Simulation summary

We ran optB88-vdW//r2SCAN+rVV10 on RuO4 adsorbed on a full inhibitor layer of octylphosphonic acid (bound by OctPO3H2 → PC8H18O3* + ½ H2; 5.7 per nm²) on clean Ru(0001) surface (1.57 nm² of surface per supercell) (remark: not checked against measurements; includes a rearrangement of the surface) and found that its molecular adsorption energy (negative if bound) is -0.96 eV. We ran rev-vdW-DF2//r2SCAN+rVV10 on tricarbonyl(1,3-cyclohexadiene)ruthenium adsorbed on a full inhibitor layer of 3-hexyne (bound by hexyne → C6H9* + ½ H2; 2.8 per nm²), less one molecule per cell, on bare TiN(100) (1.78 nm² cell) (remark: not checked against measurements) and found that its molecular adsorption energy (negative if bound) is -0.72 eV. When tetrakis(dimethylamido)hafnium adsorbed on a full inhibitor layer of FC6H4NH2 (bound by FC6H4NH2 → C6H5NF* + ½ H2; 2.7 per nm²), less one molecule per cell, on clean W(110) surface (1.48 nm² of surface per supercell) is calculated with optB88-vdW//r2SCAN+rVV10 (remark: not checked against measurements), the molecular adsorption energy (negative if bound) is -1.20 eV. We ran ωB97M-V//r2SCAN+rVV10 on tetrakis(dimethylamido)hafnium adsorbed on a full inhibitor layer of FC6H4NH2 (bound by FC6H4NH2 + OH* → C6H5NF* + H2O; 3.3 per nm²), less one molecule per cell, on amorphous HfO2 with 6.7 OH per nm² (1.19 nm² cell) (remark: not checked against measurements; one patch of a glass that a learned potential made) and found that its molecular adsorption energy (negative if bound) is -1.30 eV.